Computed values

PdAu2Zn2 (R-3m), at 3 GPa; hybrid DFT (HSE06) (remark: without LO-TO splitting); top optical phonon: 183 cm-1
tetragonal copper aluminum diselenide (P4_2/m, #84); DFT (PBEsol); energy of formation: -0.47 eV/atom
tetragonal Mg3La (I4/mmm, #139); r²SCAN+SOC; density of states within about 0.2 eV of the Fermi level: 0.667 states/eV per atom
tetragonal SrMg2Pb2 (I4/mmm, #139); optB86b-vdW (remark: doubtful); density of states within about 0.2 eV of the Fermi level: 0.443 states/eV per atom
trigonal In4NP3 (P3m1, #156); DFT (PBEsol); lowest optical phonon at the zone centre (negative if imaginary): 40.62 cm⁻¹
tetragonal K2TlTaSe4 (I-42m, #121), constrained to the Rb2TlTaSe4 lattice; DFT (r2SCAN); mean distance to the nearest neighbour: 2.764 Å; mean distance from the K site to its 4 nearest neighbours: 3.424 Å
trigonal ordered Mg0.375Hg0.125Zn0.5Se (P3m1, #156); r²SCAN+rVV10; computed band gap: 1.03 eV
half-Heusler lithium zinc arsenide (F-43m, #216); DFT (PBEsol); bulk modulus: 60 GPa
fluorite-type PtSn2 (Fm-3m), +2.4% biaxial strain in the (110) plane, other dimensions held; WC; density of states within about 0.2 eV of the Fermi level: 0.385 states/eV per atom; mean Fermi velocity: 8.623 10⁵ m/s
tetragonal SnCdZn6Se8 (P-42m, #111); hybrid DFT (HSE06); energy of formation: -0.71 eV/atom
tetragonal Tl2PBi (I-42d, #122); TASK; density of states within about 0.4 eV of the Fermi level: 0.109 states/eV per atom
Cd3Te2Se (Cm); DFT (PBEsol); energy of formation: -0.43 eV/atom
rhombohedral KMg4Sb3 (R-3m, #166); MACE-MPA-0+D3(BJ) (machine-learned potential); energy of formation: -0.42 eV/atom
orthorhombic titanium orthosilicate (Cmmm, #65); EV93 (remark: doubtful); mean electronic relative permittivity: 5.516; long-wavelength refractive index (mean over directions): 2.349
AlAu (P-3m1), 4 + 4 superlattice; DFT (PBEsol); phonon-limited resistivity at 300 K: 8.6 μΩ cm; vs experiment: AlAu (phase not stated): resistivity 12.4 μΩ cm
rhombohedral ZnPbPAs (R3m, #160); DFT (r2SCAN); energy of formation: -0.07 eV/atom